The reaction N-H* + MoCp2H2 → N-MoH2(C5H5)* + CpH (MoCp2H2 = bis(cyclopentadienyl)dihydridomolybdenum) on amorphous Si3N4 with 4.3 NH2 and 4.3 NH per nm² (1.16 nm² cell) was studied in r2SCAN+rVV10 (remark: this method missed its lab check on barriers; its edge-sharing tetrahedra may be unusually reactive; one patch of a glass that a learned potential made; the slab has a lower form), where its activation energy from the adsorbed state equals 2.27 eV and its ΔE_TS (vs. separated reactants) equals 1.40 eV.

Within r2SCAN+rVV10, the reaction SiH2Cl2(g) → SiH2Cl* + Cl* (dissociative adsorption) at two bonded surface atoms (bare Ge and bare Ge) on otherwise H-covered Si(110) (1.25 nm² cell) (remark: this method missed its lab check on barriers) is found to have an activation barrier relative to the adsorbed state of 0.37 eV, a relative energy of the transition state (zero = separated reactants) of -0.01 eV, an activation energy for the back reaction of 1.62 eV and an overall kinetic barrier (largest cumulative energy climb between any state and a later one) of 0.37 eV.

Within HSE06-D3(BJ)//r2SCAN+rVV10, the etch step (*Ge)(*GeH)2GeH + H2(g) → (*Ge)(*GeH)GeH2 + *GeH2 (H2 breaking the Ge-Ge chain bond) on H-covered Ge(110) with one adatom bound to each topmost Ge (simulation cell of 1.36 nm²) (remark: r2SCAN+rVV10 missed its lab check on barriers) is found to have an activation barrier relative to the adsorbed reactants of 2.86 eV, a transition state energy E_TS referenced to the free reactants of 2.81 eV and an energy barrier for the reverse reaction of 1.91 eV.

Within r2SCAN+rVV10, the reaction Al(iBu)3 → AlC8H18* + C4H9* (Al(iBu)3 = triisobutylaluminium) on amorphous SiO2 with 4.1 OH/nm² (A = 1.45 nm² per cell) (remark: this method missed its lab check on barriers; one patch of a glass that a learned potential made; the slab has a lower form) is found to have an activation energy from the adsorbed state of 1.25 eV and a ΔE_TS (vs. separated reactants) of -0.25 eV.

Within rev-vdW-DF2//r2SCAN+rVV10, the reaction PH2C(CH3)3(g) → PHC(CH3)3* + H* (dissociative adsorption) at neighbouring atoms of two dimers in one row (bare Si and bare Si) on clean Si(001)-2×1 (2.36 nm² cell) (remark: r2SCAN+rVV10 missed its lab check on barriers; the path was followed in a higher electronic state) is found to have an activation barrier relative to the adsorbed state of 0.51 eV, a relative energy of the transition state (zero = separated reactants) of -1.12 eV and an activation energy for the back reaction of 0.80 eV.

Within HSE06-D3(BJ)//r2SCAN+rVV10, the etch step *GaF + HF(g) → *GaF-F + H (on 1 N) (HF splitting its H-F bond) on GaN(0001), with three F for every four top Ga atoms (at a site where one N atom starts bonded to Ga at 1.95, Ga at 1.95, Ga at 1.95, Ga at 1.97 Å, 1.05 nm² cell) (remark: not checked against measurements; a higher saddle may lie on the way; a lower path may exist; the polar slab has an unscreened field; the saddle covers only a later part of the step) is found to have an activation barrier relative to the adsorbed state of 1.39 eV and an apparent activation barrier relative to the separated reactants of 0.36 eV.

Within ωB97M-V//r2SCAN+rVV10, the reaction O-InMe2* + H2O → O-InMe(OH)* + CH4 (co-reactant's ligand exchange; following O-H* + InMe3 → O-InMe2* + CH4; the grafted In is bonded to one O and one OH of the surface) on hydroxylated rutile SnO2(110) with terminal OH at 4.7 nm⁻² and bridging OH at 4.7 nm⁻² (A = 1.29 nm² per surface cell) (remark: r2SCAN+rVV10 missed its lab check on barriers; a lower path may exist; sensitive to the slab's thickness) is found to have an activation barrier relative to the adsorbed state of 1.22 eV, a relative energy of the transition state (zero = separated reactants) of 0.53 eV and a reverse barrier height with respect to the products in their adsorbed state of 1.61 eV.

The reaction RuCpEt(CO)2 → C9H9O2Ru* + H* (by C-H scission; RuCpEt(CO)2 = dicarbonyl(cyclopentadienyl)(ethyl)ruthenium) on clean W(110) surface (A = 1.13 nm² per cell) was studied in r2SCAN+rVV10 (remark: this method missed its lab check on barriers), where its activation energy from the adsorbed state equals 0.17 eV and its ΔE_TS (vs. separated reactants) equals -4.34 eV.

Within RPBE//r2SCAN+rVV10, the reaction H2O → OH* + H* (dissociative adsorption) on Mo(110) clean surface (A = 1.12 nm² per surface cell) (remark: r2SCAN+rVV10 missed its lab check on barriers) is found to have an activation barrier relative to the adsorbed state of 0.54 eV, a relative energy of the transition state (zero = separated reactants) of 0.25 eV and an activation energy for the back reaction of 1.68 eV.

The reaction O-Hf(MeCp)2(OMe)* + H2O → O-Hf(MeCp)2(OH)* + MeOH (co-reactant's ligand exchange; following O-H* + Hf(MeCp)2Me(OMe) → O-Hf(MeCp)2(OMe)* + CH4; the grafted Hf is bonded to one O of the surface) on monoclinic HfO2(-111) with hydroxyl coverages of 2.3 OH/nm² (terminal) and 2.3 OH/nm² (bridging) (A = 1.31 nm² per surface cell) was studied in ωB97M-V//r2SCAN+rVV10 (remark: r2SCAN+rVV10 missed its lab check on barriers; a higher saddle may lie on the way; the barrier may be largely the molecule's release from another site), where its activation barrier relative to the adsorbed state equals 1.79 eV, its relative energy of the transition state (zero = separated reactants) equals 0.52 eV and its reverse barrier height with respect to the products in their adsorbed state equals 1.05 eV.

The reaction O-H* + RuCpEt(CO)2 → O-Ru(C5H5)(CO)2* + C2H6 (RuCpEt(CO)2 = dicarbonyl(cyclopentadienyl)(ethyl)ruthenium) on amorphous WO3 with 4.1 OH per nm² (a model of tungsten's native oxide) (1.46 nm² cell) was studied in optB88-vdW//r2SCAN+rVV10 (remark: r2SCAN+rVV10 missed its lab check on barriers; a lower path may exist; one patch of a glass that a learned potential made), where its activation energy from the adsorbed state equals 0.74 eV and its ΔE_TS (vs. separated reactants) equals -0.19 eV.

Within r2SCAN+rVV10, the reaction [C4H9O3P]H* + MoCl5 → [C4H9O3P]MoCl4* + HCl at a full inhibitor layer of butylphosphonic acid (bound by BuPO3H2 → PC4H10O3* + ½ H2; 5.6 per nm²), less one molecule per cell, on bare TiN(100) surface (A = 1.78 nm² per cell) (remark: not checked against measurements; an unconfirmed saddle; the adsorbed precursor is ionized, so this holds only at about one per cell) is found to have an activation energy from the adsorbed state of 1.05 eV.

The reaction O-H* + O-Zr(NMe2)3* → (O)2Zr(NMe2)2* + HNMe2 (later ligand exchange; following O-H* + Zr(NMe2)4 → O-Zr(NMe2)3* + HNMe2; the grafted Zr is bonded to one O and two OH of the surface) on hydroxylated α-Al2O3(0001) with 15.3 bridging OH/nm² (A = 1.37 nm² per surface cell) was studied in rev-vdW-DF2//r2SCAN+rVV10 (remark: r2SCAN+rVV10 missed its lab check on barriers), where its forward reaction barrier, E_a,fwd equals 0.11 eV, its reverse barrier height with respect to the products in their adsorbed state equals 0.28 eV and its overall reaction barrier, maximum energy rise from any state to a subsequent state, including product desorption equals 0.80 eV.

The reaction CH3* + H* → CH2* + H2(g) (elimination from an adsorbed fragment; the group's H leaves with the other site's H, and its C atom bonds to that site) at an atom of a step's edge and a top atom bonded to it (Si-CH3 and C-H) on otherwise H-covered 4H-SiC(000-1) with bilayer steps (2.62 nm² cell) was studied in rev-vdW-DF2//r2SCAN+rVV10 (remark: not checked against measurements), where its forward reaction barrier, E_a,fwd equals 4.36 eV and its reverse barrier height with respect to the products in their adsorbed state equals 1.35 eV.

The ligand transfer F* + Hhfac → hfac* + HF, which hands hfac to the added Zr atom (originally bonded to 6 F) on β-ZrF4(100) with one added ZrF4 unit (1.54 nm² cell) was studied in r2SCAN+rVV10 (remark: this method missed its lab check on barriers; a lower path may exist; the saddle may be that of another motion), where its activation barrier relative to the adsorbed state equals 1.03 eV, its apparent activation barrier relative to the separated reactants equals -0.16 eV and its energy barrier of the back reaction from the adsorbed products equals 0.03 eV.

The reaction MoF6 → MoF5* + F* on Ru(0001) with a (2×2) overlayer of 0.25 ML O in hcp hollow sites (A = 1.01 nm² per cell) was studied in RPBE//r2SCAN+rVV10 (remark: r2SCAN+rVV10 missed its lab check on barriers), where its activation energy from the adsorbed state equals 0.02 eV and its ΔE_TS (vs. separated reactants) equals 0.93 eV.